compound; space group; case; theory; remark; net spin moment [Bohr magnetons per atom]
AmOCl; P4/nmm; (101) surface, 10.2 Å film; GGA-PBEsol; -; 2.0
Na2AuCoO4; #38; (010)-oriented surface, thickness t = 5.4 Å; GGA-PBEsol; not the ground state; 0.2
MnAl3; #136; (100)-oriented surface, thickness t = 15.5 Å; GGA-PBEsol; -; 0.2
Co4Pd; #166; (10-11)-oriented surface, thickness t = 6.6 Å; optPBE-vdW; -; 1.5
MnPdTe2; R3m; sheet, 2 layers; HSE; -; 1.0
DyAgSb2; #129; (101)-oriented surface, thickness t = 7.9 Å; GGA-PBEsol; -; 1.2
Mn2FeB2; #127; (101)-oriented surface, thickness t = 9.0 Å; HSE; -; 1.6
Ca2FeReO6; P21/c; (010) surface, 5.5 Å film; vdW-DF2; -; 0.3